Within GGA-PBEsol, cubic Si4C3Ge (space group P-43m) (biaxially strained by +1.5% in the (001) plane) is found to have an atomic volume of 12.8 Å³/atom.
tetragonal RbClF (space group I4/mmm) was studied in HSE06 hybrid DFT, where its calculated E_g equals 4.75 eV.
Within DFT-LDA, GeSSe (space group Cmmm) is found to have a highest zone-center phonon frequency of the computed cell of 423.1 1/cm.
Within HSE06 hybrid DFT, tetragonal intermetallic Nb2IrPt5 (space group I4/mmm) (uniaxially strained by -3% along [100], zero transverse strain) (remark: without LO-TO splitting) is found to have a maximum zone-center phonon frequency (no LO-TO splitting) of 202 1/cm.
Within GGA-PBEsol, orthorhombic Pd3Cu2Ge (palladium copper germanide) (space group Cmmm) (remark: without LO-TO splitting) is found to have a maximum zone-center phonon frequency (no LO-TO splitting) of 227 1/cm.
Within MS-B86bl, monoclinic Ge4Sn2SiC (space group Pm) is found to have a calculated E_g of 0.00 eV.
K2AuCuSe2 (space group C2/m) was studied in DFT-LDA, where its formation enthalpy equals -0.66 eV atom⁻¹.
tetragonal ScSb2 (scandium antimonide) (space group I4/mcm) was studied in r2SCAN meta-GGA, where its lowest q = 0 optical phonon frequency ν_opt (minus sign if imaginary) equals 36.59 1/cm.
orthorhombic intermetallic Ru2ZnAl3 (space group Cmmm) was studied in r2SCAN meta-GGA, where its formation enthalpy equals -0.58 eV atom⁻¹.
tetragonal Al4AsTe3 (space group I4/mmm) was studied in SevenNet-0 (machine-learned potential), where its lowest q = 0 optical phonon frequency ν_opt (minus sign if imaginary) equals -122.8 1/cm.
rhombohedral Zr3SeS5 (space group R3) (biaxially strained by -0.5% in the (0001) plane) was studied in HSE06+D3, where its calculated direct band gap equals 2.094 eV, its ΔE vs. the undeformed cell equals 0.647 meV atom⁻¹ and its average in-plane stress (σ_xx + σ_yy)/2 (tensile > 0) equals -0.786 GPa.
Within r2SCAN meta-GGA, PbSeS (space group Ima2) is found to have a formation enthalpy of -0.41 eV atom⁻¹.